Calculated properties

[r2SCAN+rVV10 with HSE06 band edges] P63/mmc C(0001) on P2/c ScNbO4(010) (remark: this method failed a lab check: a barrier's change between two metals on one substrate): electron Schottky barrier = 1.68 eV, hole Schottky barrier = 3.45 eV
[r2SCAN+rVV10 with HSE06 band edges] Au(100) on top of Cu2ZnGeTe4(001) (remark: this method failed a lab check: a barrier's change between two metals on one substrate): electron Schottky barrier = 0.225 eV, hole Schottky barrier = 0.164 eV
[r2SCAN+rVV10 with HSE06 band edges] Cu(110) on top of ZnPtF6(01-12) (remark: this method failed a lab check: a barrier's change between two metals on one substrate): electron Schottky barrier = 0.854 eV, hole Schottky barrier = 3.41 eV
[r2SCAN+rVV10 with HSE06 band edges] TiN(100) on top of CuSbS2(001) (remark: this method failed a lab check: a barrier's change between two metals on one substrate): electron Schottky barrier = 0.383 eV, hole Schottky barrier = 1.26 eV
[r2SCAN+rVV10 with HSE06 band edges] Pt2Si(112) on top of ZnAl2S4(110) (remark: this method failed a lab check: a barrier's change between two metals on one substrate): electron Schottky barrier = 1.27 eV, hole Schottky barrier = 2.14 eV
[r2SCAN+rVV10 with HSE06 band edges] MnAs(10-10) on top of CdZnTe2(100) [zincblende (110)] (remark: this method failed a lab check: a barrier's change between two metals on one substrate): electron Schottky barrier = 0.751 eV, hole Schottky barrier = 0.778 eV
[r2SCAN+rVV10 with HSE06 band edges] Hf(10-10) on top of cubic C(100) (remark: this method failed a lab check: a barrier's change between two metals on one substrate): electron Schottky barrier = 3.39 eV, hole Schottky barrier = 1.92 eV
[r2SCAN+rVV10 with HSE06 band edges] Ti(10-10) on top of SrCaGe(001), lattice match 3 (remark: this method failed a lab check: a barrier's change between two metals on one substrate): electron Schottky barrier = 0.638 eV, hole Schottky barrier = 0.219 eV
[r2SCAN with HSE06 band edges] TiSi2/AlGaAs2(110) Schottky contact (remark: this method failed a lab check: a barrier's change between two contacts on one III–V crystal; this method failed a lab check: a barrier's change between two nitrides or other such compounds on Si or Ge): electron Schottky barrier = 0.843 eV, hole Schottky barrier = 0.896 eV
[r2SCAN+rVV10 with HSE06 band edges] 1L MoSi2N4 on a VTe2 electrode (remark: this method failed a lab check: a barrier's change between two contacts, against spectra): electron Schottky barrier = 1.06 eV, hole Schottky barrier = 1.31 eV
[r2SCAN+rVV10 with HSE06 band edges] ZrH2(101) on top of HfS3(001) (remark: this method failed a lab check: a barrier's change between two metals on one substrate): electron Schottky barrier = 0.129 eV, hole Schottky barrier = 1.81 eV
[r2SCAN+rVV10 with HSE06 band edges] Ti2N(111) on top of AlInAs2(112) [zincblende (110)] (remark: this method failed a lab check: a barrier's change between two metals on one substrate): electron Schottky barrier = 0.359 eV, hole Schottky barrier = 1.04 eV